Sc3RhNi2Sn3 in P-62m, No. 189, (10-10) surface plane, 6.3 Å thin film; DFT-r2SCAN; E_surf 1.62 J m⁻²
Ag2Al3 in R-3m, (10-11) surface, 7.6 Å film; EAM (force field); E_surf 1.09 J m⁻²
Ru3Ga2Al in Cmmm, No. 65, (010) surface plane, 6.3 Å thin film; BLYP (remark: doubtful: it includes the strain energy of another functional's geometry); E_surf 1.00 J m⁻²
BaNi3 in R-3m, No. 166, (10-10) surface plane, 11.7 Å thin film; PET-OMat-S (machine-learned potential); E_surf 1.26 J m⁻²
RhNiCu4 in P4/mmm, No. 123, (110) surface plane, 5.4 Å thin film; DFT-PBEsol; E_surf 2.11 J m⁻²
Nb2Ir2In in P4/mbm, No. 127, (100) surface plane, 11.5 Å thin film; DFT-r2SCAN; E_surf 2.36 J m⁻²
YNiCuSi2 in I-4m2, No. 119, (100) surface plane, 11.8 Å thin film; r2SCAN+rVV10; E_surf 2.09 J m⁻²
Sc2Au3In in P-3m1, No. 164, (10-10) surface plane, 4.1 Å thin film; DFT-PBEsol; E_surf 1.31 J m⁻²
MgHg4SeTe4 in Imm2, (010) surface, 9.1 Å film; MACE-MPA-0 (machine-learned potential); E_surf 0.13 J m⁻²
Ta2NbWC4 in P4mm, (110) surface, 8.8 Å film; r2SCAN+SOC (remark: doubtful: it includes the strain energy of another functional's geometry); E_surf 1.52 J m⁻²
Ta2Nb9 in C2/m, No. 12, (001) surface plane, 18.6 Å thin film; DFT-PBEsol; E_surf 2.78 J m⁻²
Co3PdNi2 in P-6m2, No. 187, (11-20) surface plane, 5.1 Å thin film; DFT-HSE06 (remark: doubtful: it includes the strain energy of another functional's geometry); E_surf 1.15 J m⁻²
Ca3Au4Ge2 in C2/m, No. 12, (110) surface plane, 8.2 Å thin film; DFT-r2SCAN; E_surf 1.00 J m⁻²
ZnAl in P4/nmm, No. 129, (100) surface plane, 9.8 Å thin film; DFT-r2SCAN; E_surf 0.91 J m⁻²
RhCoPt2 in R-3m, No. 166, (11-20) surface plane, 6.7 Å thin film; DFT-r2SCAN (remark: doubtful); E_surf 2.13 J m⁻²
La2CrGa6 in Fm-3m, No. 225, (110) surface plane, 9.4 Å thin film; DFT-HSE06 (remark: not the ground state; doubtful: it includes the strain energy of another functional's geometry); E_surf 1.06 J m⁻²